DFT results

Compound, Symmetry, Functional, n(0), High-frequency dielectric constant ε∞, Index of refraction n for 589 nm light, Long-wavelength birefringence, Refractive-index anisotropy at 589 nm, V-number
K4CaUSi4O14, "P-4n2, no. 118", r²SCAN shifted to the HSE06 gap, 1.63, 2.64, 1.65, 0.030, 0.025, 44